Calculated properties

Compound & Space group & Case & Theory & Remark & Result \\
\hline
bond scission of adsorbed CH3CHCHCH2 that gives CH2CHCHCH2* and H* on rhodium (100) & - & - & harmonic transition-state theory on r²SCAN+rVV10//rev-vdW-DF2 & the same calculation in rev-vdW-DF2 missed its lab check on barriers & log10 kf(200 °C) in s⁻¹ 10.7; log10 kf(300 °C) in s⁻¹ 10.9; log10 kf(400 °C) in s⁻¹ 11.1; log10 of the backward rate constant in site⁻¹ s⁻¹ at 300 °C and unit coverages 5.9 \\
pristine GaAs(001) c(4×4)β & - & reaction In(CH3)3(g) → In(CH3)2* + CH3* (dissociative adsorption) at the two atoms of one dimer (bare As and bare As), dimer at the centre of its block, simulation cell of 1.28 nm² & HSE06-D3(BJ)//r²SCAN+rVV10 & not checked against measurements & adsorption energy prior to reaction, negative for binding -0.78 eV; reaction energy relative to the separated reactants -1.70 eV \\
amorphous 2:1:1 indium-gallium-zinc oxide & - & O atom (bonded to 2 In and 1 Ga; 2.88 Å from the defect) at an O vacancy holding one H (charge -1; as H on metal; the missing O was bonded to 1 In, 1 Ga and 1 Zn; nearest metals Ga at 1.5 Å, In at 1.9 Å, Zn at 2.4 Å, Ga at 3.4 Å and Ga at 3.6 Å) & LAK on r²SCAN geometries & such values missed their lab check; a learned potential made the glass; it may ionize in a larger cell; metals trap two of the electrons, and in HSE06 such forms are almost never as stable as charge +1 & C_Q (e²qQ/h) of ¹⁷O 4.47 MHz \\
monoclinic ZrO2 & P21/c & Ge on Zr's site next to interstitial O, charge +1, C1 symmetry & RPBE at r²SCAN's lattice & - & bond length r(O–O) in the defect center 1.361 angstrom \\
B2H6 on bare La2O3(0001) in its hexagonal polymorph & - & associative (non-dissociative) adsorption at 0.83 nm⁻² & HSE06-D3//r²SCAN+rVV10 & not checked against measurements; at best metastable, as a reacted form is lower in r2SCAN+rVV10 & ΔE_ads (negative means binding) -0.45 eV \\
Ti3SiC2 & P63/mmc & Li(i) defect & DFT-r2SCAN & - & q_Bader(Li) 0.78 e; local magnetic moment on Li 0 Bohr magnetons; V_rel 8.9 Å3; shortest lithium-silicon distance 2.22 angstrom; shortest lithium-titanium distance 2.70 angstrom \\
arsenic vacancy near the interface of (110)-oriented In0.5Ga0.5As with Al2O3 & - & 0.6 Å into the In0.5Ga0.5As from interface 1, the upper (110) face of In0.5Ga0.5As against Al2O3, at a site bonded to 1 Al + 2 Ga + 1 In & TASK & one site in one model; shallow levels aren't counted; includes a wider rearrangement of the stack & stable charge state at the VBM of In0.5Ga0.5As 1 e; charge state with the lowest formation energy for EF at the CBM of In0.5Ga0.5As -1 e \\
bare Si0.75Ge0.25(001)-2×1 surface, epitaxially strained to silicon (−1.0%) & - & reaction N (adatom) + Si (top layer) → N (top layer) + Si (adatom) (an adatom's exchange into the top layer), in-plane supercell area 2.36 nm² & transition-state theory on HSE06-D3(BJ)//r²SCAN+rVV10 & not checked against measurements; may be too high, as neighbouring dimers tilt alike at a saddle; one random arrangement of the alloy & log10 of the rate constant in s⁻¹ at 400 °C 6.4; log10 of the rate constant in s⁻¹ at 600 °C 7.9; log10 of the rate constant in s⁻¹ at 800 °C 8.9; log10 of the rate constant in s⁻¹ at 1000 °C 9.5 \\
the gas-phase dissociation Hdmap⁺ → dmap⁺ (rearranged) + H & - & parent molecule: 1-dimethylamino-2-propanol, dmap: 1-dimethylamino-2-propoxyl radical & ωB97M-V//ωB97X-D3(BJ) & not checked against measurements & ΔE_diss(0 K) 1.20 eV \\
hydroxylated (-111)-oriented monoclinic HfO2 surface with 2.3 × 10¹⁴ terminal and 2.3 × 10¹⁴ bridging OH per cm² & - & band of the umbrella of CH3 bonded to In (2 modes per cell) at the reacting site after the step O-H* + InMe3 → O-InMe2* + CH4, 1.3 nm² per periodic cell & rev-vdW-DF2 & not checked against measurements; the product may have lower forms & surface-normal component of the infrared intensity per cell 1.0 km/mol \\
gas-phase dissociative electron attachment e⁻ + NbF5(SMe2) → NbF5⁻ + Me2S & - & - & r²SCAN-D4//ωB97X-D3(BJ) & not checked against measurements & Eth (thermochemical, 0 K) -0.63 eV \\
cubic Y2O3 & Ia-3 & Al(Y)-Zr(Y), charge 0, spin 1/2, on the Y site with 6 O at a mean 2.28 Å and the Y site with 6 O at a mean 2.28 Å, about C1 symmetry, nucleus: O with 4 Y at 2.23 to 2.29 Å, 2.27 Å from the atom with the most spin & DFT-HSE06 & - & ¹⁷O HFC principal value Aii (lowest in magnitude) -11.1 MHz; ¹⁷O A-tensor eigenvalue of intermediate magnitude -11.4 MHz; principal component of A(¹⁷O) with the largest absolute value -21.8 MHz; core contribution to the ¹⁷O Fermi contact term 2.20 MHz \\
bare a-Al2O3 surface & - & one impact of a neutral 5 eV H atom, normal incidence, impact line 0.79 Å from an O atom 0.6 Å below the top and 0.88 Å from an Al atom 1.2 Å below the top, slab at 0 K, at peak force on the projectile & DFT-r2SCAN & not checked against measurements; one trajectory, not a mean; a learned potential made the glass & potential energy change ΔE_pot from the resting slab and far-off projectile 4.17 eV \\
beta-Si3N4 & - & Mg(Si)-Ti(Si), charge state -1, total spin 1/2, approximate point group C1 & r²SCAN on HSE06 geometries & - & total net spin on magnesium atoms 0.00 electrons; total net spin on nitrogen atoms 1.00 electrons; total net spin on silicon atoms 0.00 electrons; total net spin on titanium atoms 0.00 electrons \\
the transition state in the aqueous cleavage of the Si-H bond of SiH2(SiH3)-H (a cluster model of silicon) by acid hydrolysis with H3O⁺ & - & 3 further explicit waters, etchant at 1 mol/L, direct path with no adduct; at this point: Si-O forms, Si-H breaks and 2 H transfers & B3LYP-D4/C-PCM & - & Si-H bond distance (bond to the leaving group) 1.701 angstrom; imag. freq. (abs. value) 869 cm-1; interatomic distance r(Si-O) for the developing bond 2.000 angstrom; angle of the bond being formed to the leaving-group bond 176 ° \\
V_O near the a-La2O3/a-SiO2 interface & - & 0.8 Å into the amorphous La2O3 from interface 2, total charge +1, reaction: H in the O vacancy → the vacancy + H on a nearby anion & HISS + transition-state theory with a kT/h prefactor & one path at one site in one model; not checked against measurements & decadic logarithm of the forward rate constant in 1/s, corrected for zero-point energy, at 125 °C -6.6; decadic logarithm of the forward rate constant in 1/s, corrected for zero-point energy, at 400 °C 1.6; log10 of the ZPE-corrected reverse rate constant in s⁻¹ at 125 °C 7.4; log10 of the ZPE-corrected reverse rate constant in s⁻¹ at 400 °C 9.9 \\
Mo3Si & Pm-3n & migration of the Zn interstitial & DFT-r2SCAN & - & Bader atomic charge of zinc in the transition-state configuration -0.43 e; μ(Zn) at the transition state 0 Bohr magnetons; relaxation volume at the saddle point 20.2 Å3; d_min(Zn-Mo) at the TS 2.27 angstrom; d_min(Zn-Si) at the TS 2.34 angstrom \\
alpha-Ga2O3 & - & Ca(Ga) defect, chemical potentials referenced to the elemental phases & r²SCAN with HSE06 band edges & not checked against measurements & energy of defect formation with the Fermi level at the gap centre -0.24 eV; most stable charge state with the Fermi level at midgap -1 e \\
amorphous Al2O3 sandwiched between TaN(001) electrodes with 4.8 additional O atoms/nm² & - & interstitial F (2.0 Å into the amorphous Al2O3 from the electrode's outer plane; nearest its centre are F at 0.0 Å, Al at 1.7 Å and Ta at 2.2 Å) in a stack & PBEsol on r²SCAN geometries & atoms' shifts narrowly missed their lab check; one small model of the interface; the stack has a lower, rebuilt form & defect-induced ΔEB(O 1s) (initial state, averaged over 2 atoms 2.8 Å from the defect center) 0.10 eV; defect-induced initial-state N 1s core-level shift for one atom 2.9 Å from the defect center -0.03 eV; defect-induced initial-state O 1s core-level shift for one atom 3.0 Å from the defect center -0.11 eV; defect-induced initial-state Al 2p core-level shift for one atom 3.0 Å from the defect center 0.00 eV; defect-induced initial-state Ta 4f core-level shift for one atom 3.1 Å from the defect center -0.11 eV; defect-induced initial-state O 1s core-level shift for one atom 3.4 Å from the defect center 0.01 eV \\
OH⁻ attack on a Ge(OH)3-OGe(OH)3 cluster representing GeO2 with Ge–O bond rupture in aqueous medium & - & explicit solvation by 2 further H2O, 1 mol dm⁻³ etchant, by an associative mechanism & LC-ωPBE-D3(BJ)/SMD//B3LYP-D4 & this method missed its lab check & Gibbs free energy barrier at 25 °C (largest rise from the reactants or any preceding minimum) 31.9 kJ/mol; base-10 logarithm of the per-bond Eyring rate in s⁻¹ at 25 °C and an etchant concentration of 1 mol L⁻¹ 7.2 \\
amorphous 2:1:3 indium-gallium-zinc oxide & - & Zn atom (bonded to 4 O; 3.04 Å from the defect) at interstitial H (charge +1; as a hydroxyl; nearest metals Ga at 2.2 Å, Zn at 2.4 Å, Zn at 2.6 Å, Ga at 2.9 Å and In at 2.9 Å) & DFT-r2SCAN & not checked against measurements; a learned potential made the glass; without the cell's charged background, about 0.2 eV higher per unit of positive charge; with the core hole its sign may differ & initial-state contribution to the Zn 1s binding energy shift from the average over Zn atoms in the defect-free film 0.01 eV; initial-state Zn 1s core-level binding energy shift relative to the same atom in the defect-free structure 0.14 eV \\
cyclo[C(CH3)(SiI2)CHCHCHCH]* → (MeCp)* + SiI2* on the Si-terminated HfSi(210) surface (axes b < c < a) & - & - & r²SCAN+rVV10//rev-vdW-DF2 & the same calculation in rev-vdW-DF2 missed its lab check & Ea from the adsorbed reactant 1.04 eV \\
bare (111)-oriented palladium surface & - & ordered monolayer of the thiol C6H6S (R-SH → RS* + ½ H2, R = phenyl), packing density 5.09 molecules/nm², 2 per supercell & optB88-vdW on rev-vdW-DF2 geometries & not checked against measurements; r2SCAN+rVV10's magnetism here may be an artefact & grafting energy per molecule from the vapour onto the ungrafted surface (favourable when negative) -1.64 eV \\
W2C & P-31m & migration of the Nb interstitial & DFT-r2SCAN & - & Bader atomic charge of niobium in the transition-state configuration 0.82 e; μ(Nb) at the transition state 0 Bohr magnetons; relaxation volume at the saddle point 20.6 Å3; d_min(Nb-C) at the TS 2.23 angstrom; d_min(Nb-W) at the TS 2.49 angstrom \\